Simulation summary

r2SCAN+rVV10 on rescaled r2SCAN geometries run on Ti2CN (I4_1/amd), O bound to the N vacancy (remark: not checked against measurements; the lowest interstitial has a host atom off its site, which may take a high barrier to reach; in the undisturbed crystal it would dissolve less, bind to vacancies much more strongly and perhaps move faster) finished: log10 of the vacancy-to-host-atom ratio at which half of the oxygen is trapped at 100 °C = -78.0, log10 of the vacancy-to-host-atom ratio at which half of the oxygen is trapped at 400 °C = -43.1, log10 of the vacancy-to-host-atom ratio at which half of the oxygen is trapped at 800 °C = -26.9
r2SCAN+rVV10 on rescaled r2SCAN geometries run on Mo2C (Pbcn), O bound to the Mo vacancy (remark: not checked against measurements; the lowest interstitial has a host atom off its site, which may take a high barrier to reach; in the undisturbed crystal it would dissolve less, bind to vacancies more strongly and perhaps move faster; a lower form may have been missed) finished: log10 of the vacancy-to-host-atom ratio at which half of the oxygen is trapped at 100 °C = -17.0, log10 of the vacancy-to-host-atom ratio at which half of the oxygen is trapped at 400 °C = -9.5, log10 of the vacancy-to-host-atom ratio at which half of the oxygen is trapped at 800 °C = -6.0
PBEsol on rescaled r2SCAN geometries run on TiRu (Pm-3m), O bound to the Ru vacancy (remark: not checked against measurements) finished: log10 of the vacancy-to-host-atom ratio at which half of the oxygen is trapped at 100 °C = -34.7, log10 of the vacancy-to-host-atom ratio at which half of the oxygen is trapped at 400 °C = -19.4, log10 of the vacancy-to-host-atom ratio at which half of the oxygen is trapped at 800 °C = -12.3
RPBE on rescaled r2SCAN geometries run on ZrB2 (P6/mmm), O bound to the B vacancy (remark: not checked against measurements) finished: log10 of the vacancy-to-host-atom ratio at which half of the oxygen is trapped at 100 °C = -41.8, log10 of the vacancy-to-host-atom ratio at which half of the oxygen is trapped at 400 °C = -23.4, log10 of the vacancy-to-host-atom ratio at which half of the oxygen is trapped at 800 °C = -14.9